{"formula": "Sn(NMe2)4 adsorbed on amorphous SiO2 with 4.1 Si-CH3 per nm²", "case": "molecularly adsorbed at 0.69 per nm²", "xc": "r2SCAN+rVV10", "remark": "one small patch, and a learned potential made the glass", "net Bader charge of the adsorbate [e]": 0.03, "ΔE_vac on adsorption [eV]": 0.04}
{"formula": "gaseous WOCl2", "case": "name: dichlorooxotungsten", "xc": "ωB97X-D3(BJ)", "remark": "a ground state's spin is unsure", "tungsten–oxygen distance [Å]": 1.673, "central atom–ligand distance d(W–Cl) [Å]": 2.274, "Cl-W-Cl bond angle [deg]": 122, "∠Cl–W–O [deg]": 119}